* Li and In co-doped wurtzite ZnO (25% and 25% of cation sites, respectively), zero external stress, single Zn24Li12In12O48 SQS cell, lowest-lying free (unconstrained) switching path found, 48-f.u. cell: r2SCAN+rVV10 (remark: not checked against measurements) switching barrier 22.3 meV per formula unit
* organosilicate glass (SiCOH) in porous form (methyl:Si = 2:3, cell formula Si27C18O45H54), one NO molecule: rev-vdW-DF2 on r2SCAN+rVV10 geometries (remark: not checked against measurements; the glass is a bond-switching model; the search can miss sites where the gas takes an electron or reacts) solution energy at the lowest site (from the free gas, negative if bound, median over 5 cells) -0.24 eV
* amorphous Ga2O3, Ga atom (bonded to 4 O at 1.85 to 1.89 Å), defect-free, quenched sample 5: r²SCAN (remark: such values missed their lab check; a learned potential made the glass; the sign means little, as η is near 1) quadrupole coupling C_Q of ⁷¹Ga 17.2 MHz, field-gradient asymmetry η 0.96
* water-induced Sc–N bond scission in aqueous ScCl2(H2O)-NHSc(OH)2(H2O) (a molecular model of ScN), hydrolyzed in pure water, 3 more waters included explicitly: r2SCAN-D4/SMD//B3LYP-D4 (remark: this method missed its lab check; the metal has fewer neighbors than in many solids, so may react far more easily than its film; the metal may hold too few waters; ωB97M-V's barriers on metals are below measured ones; forms with a further bridge, which can be much lower, were left out) Gibbs energy barrier at 25 °C (largest rise from the reactants or any minimum reached first) 52.8 kJ/mol, log10 of the Eyring rate per bond in s⁻¹ (25 °C, in pure water) 3.5
* an extra Ir atom in amorphous TiO2, charge +1, Fermi level at mid-gap, mean over cells' lowest sites: r²SCAN (remark: not checked against measurements; a learned potential made the glass) solution energy (against bulk Ir) 1.34 eV, solution energy (against a free Ir atom) -5.77 eV
* monoclinic HfO2 [P21/c], Y on Hf's site next to interstitial Li, charge -1, spin 1/2, about C1 symmetry, nucleus: Hf with 7 O at 2.05 to 2.23 Å, 3.31 Å from the atom with the most spin: r2SCAN on HSE06 geometries (remark: hardly checked against measurements for such a metal; this charge is never the stable one; the orbital term is left out, and may be large; the isotropic part lacks core polarization) isotropic ¹⁷⁷Hf hyperfine coupling a 13.2 MHz, axial ¹⁷⁷Hf hyperfine coupling b (A∥ = a + 2b) -0.84 MHz
* α-cristobalite SiO2(101) surface with 4.9 single silanol groups/nm², reaction O-SiH2(NEt2)* + NH3 → O-SiH(NH2)(NEt2)* + H2 (co-reactant's ligand exchange; following O-H* + SiH2(NEt2)2 → O-SiH2(NEt2)* + HNEt2; the grafted Si is bonded to one O of the surface), periodic cell with a 1.63 nm² cross section: r2SCAN+rVV10 length of the new Si-N bond in the product 1.75 Å, length of the new H-O bond in the product 1.01 Å
* alpha-Al2O3, substitutional Co impurity at the Al site, charge +1, spin 1/2, about C3 symmetry, nucleus: Al with 6 O at 1.84 to 2.04 Å, 3.57 Å from the atom with the most spin, mean of 3 alike: DD-PBE0 on HSE06 geometries (remark: the isotropic part lacks core polarization) isotropic ²⁷Al hyperfine coupling a 1.95 MHz, axial ²⁷Al hyperfine coupling b (A∥ = a + 2b) 0.56 MHz
* a-InZnO (In:Zn = 1:1), O atom (bonded to 3 In and 1 Zn; 3.25 Å from the defect) at interstitial H (charge -1; as a hydroxyl; nearest metals In at 2.6 Å, Zn at 2.6 Å, In at 2.6 Å, In at 2.9 Å and Zn at 2.9 Å): HSE06 on r2SCAN geometries (remark: such values missed their lab check; a learned potential made the glass; metals trap two of the electrons, and in HSE06 such forms are almost never as stable as charge +1; includes a lasting rearrangement of the glass) quadrupole coupling C_Q of ¹⁷O 3.42 MHz
* monoclinic O2Zr, substitutional Si impurity at the Zr site paired with a substitutional Si impurity at the Zr site, charge +1, spin 1/2, about C1 symmetry, nucleus: Si with 4 O at 1.64 to 1.66 Å, part of the defect, 2.89 Å from the atom with the most spin: PBEsol on HSE06 geometries (remark: the isotropic part lacks core polarization) isotropic ²⁹Si hyperfine coupling a 16.0 MHz, axial ²⁹Si hyperfine coupling b (A∥ = a + 2b) -0.59 MHz
* gas-phase dissociative ionization e⁻ + VCl3(OtBu) → VCl3 + OtBu⁺ (rearranged) + 2 e⁻: r2SCAN-D4//ωB97X-D3(BJ) (remark: not checked against measurements) thermochemical threshold energy at 0 K 9.60 eV
* Al3N4Y [Cm, no. 8], substitutional Pt impurity at the Al site, ordered alloy, 2a site coordinated by 4 N at an average distance of 1.95 Å, under the growth conditions most favorable for this defect, Δμ_Pt = -0.45 eV and Δμ_Al = -2.23 eV relative to the elemental phases: r2SCAN with HSE06 band edges (remark: the host itself is unstable; the chemical potentials are unsure; not checked against measurements) formation energy with Fermi level at valence band top (charge +2) 2.09 eV, formation energy with Fermi level at valence band top (charge +1) 3.01 eV, formation energy with Fermi level at valence band top (charge 0) 4.26 eV, formation energy with Fermi level at valence band top (charge -1) 6.22 eV, formation energy with Fermi level at valence band top (charge -2) 8.84 eV, formation energy with Fermi level at valence band top (charge -3) 11.62 eV
* an extra Pd atom in amorphous Ti42Si8N50, relaxed from the largest voids, mean over sites: r²SCAN (remark: this method missed its lab check; a learned potential made the glass; an estimate, as the glass settled further at some sites; the glass settled further at some sites; single hops understate the barrier to diffusion) solution energy at the easiest hop's saddle (against bulk Pd) 1.43 eV
* cubic BN, diffusion of B-site Sn via B vacancies, path: the lowest for long-range travel, charge -2: r²SCAN (remark: not checked against measurements) migration barrier 4.16 eV, migration volume (positive if pressure raises the barrier) 1.3 Å³, slope of the migration barrier with tensile biaxial strain in the (001) plane (minimum over orientations) -160 meV/%, slope of the migration barrier with tensile biaxial strain in the (001) plane (maximum over orientations) 162 meV/%, slope of the migration barrier with tensile strain under uniaxial stress along [110] (minimum over orientations) -138 meV/%, slope of the migration barrier with tensile strain under uniaxial stress along [110] (maximum over orientations) 120 meV/%
* free-standing (001) slab of polar orthorhombic (Pca21) ZrO2 with 6 cation layers, c-axis polarization, (1×2) surface cell, passivated with 2 OH⁻ at the positive polar face and 2 H⁺ at the negative polar face, 1 La on Zr sites plus 1 H interstitials in a 53 Å² cell, dopants in the top cation layer at the positive polar face: r2SCAN+rVV10 (remark: not checked against measurements) mean effective coordination number of La 5.3, mean bond length of La 2.423 Å, mean Bader charge of La 2.17 e, shortest distance from La to H 3.25 Å, mean change in the bond vectors far from the dopants 0.01 Å
* amorphous In-Ga-Zn oxide (In:Ga:Zn = 2:1:2), H atom (neighbours Zn at 1.64 Å (which has 3 O), In at 2.07 Å (4 O); nearest O at 2.56 and 2.57 Å) at interstitial H (charge -1; as H on metal; nearest metals Zn at 1.6 Å, In at 2.1 Å, In at 2.6 Å, In at 3.0 Å and In at 3.4 Å): LAK on r2SCAN geometries (remark: such values missed their lab check, which had only other elements; a learned potential made the glass; usually not the lowest form at this charge) quadrupole coupling C_Q of ²H 0.039 MHz, field-gradient asymmetry η 0.75